## MgCo₃MnO₈ [C2]
r2SCAN+U results
electron occupation of the 3d subshell per cobalt atom: 7.1
occupied Co 3d band center relative to the valence band maximum: -2.54 eV
electron occupation of the 3d subshell per manganese atom: 4.8
occupied Mn 3d band center relative to the valence band maximum: -4.08 eV
electron occupation of the 2p subshell per oxygen atom: 5.0
occupied O 2p band center relative to the valence band maximum: -3.27 eV

## YNi₂In₃ [P6/mmm]
DFT (r2SCAN) results
real part of the relative permittivity at 633 nm: 4.3
imaginary permittivity ε″ at 633 nm: 17

## BaZnSb2 [I4/mmm]
r2SCAN+rVV10 results
average interband dielectric loss factor ε″ over the 800–2500 nm band: 7.7

## CaCu3Zn2 [P6/mmm]
DFT (r2SCAN) results
average QTAIM charge of Ca: 1.39 e
average QTAIM charge of Cu: -0.36 e
average QTAIM charge of Zn: -0.15 e